First-principles data

| Formula | Symmetry | Theory | Bulk modulus [GPa] |
|---|---|---|---|
| Co2Ni2CuAl5 | P2/m | SevenNet-l3i5 (machine-learned potential) | 156 |
| orthorhombic carbon diselenide | Cmce | rVV10 | 10 |
| cubic TiIrCoCu intermetallic | F-43m | r²SCAN | 195 |
| Ca8Co | Fm-3m | PET-OMat-S (machine-learned potential) | 20 |
| tetragonal Fe₅Co₃ intermetallic | I4/mmm | MACE-MPA-0 (machine-learned potential) | 215 |
| rhombohedral hafnium thallium nitride Hf₅Tl₂N₃ | R-3m | PET-OMat-S (machine-learned potential) | 151 |
| rhombohedral Sc₄Co₃ intermetallic | R-3m | HSE | 102 |
| monoclinic K₂Li₄Ac₂BiSb₃ | Cm | PET-MAD-S 1.6 (machine-learned potential) | 22 |